Calculated properties

We ran optB88-vdW//rev-vdW-DF2 on breakdown of CH$_{3}$OH already adsorbed on ruthenium (10$\bar{1}$5) into CH$_{3}$* and OH* (remark: the same calculation in rev-vdW-DF2 missed its lab check; a lower path, on which other bonds change too, may exist) and found that its intrinsic activation energy of the surface step, from the adsorbed reactant is 1.22 eV and its transition-state energy relative to the gas-phase reactant is 0.18 eV.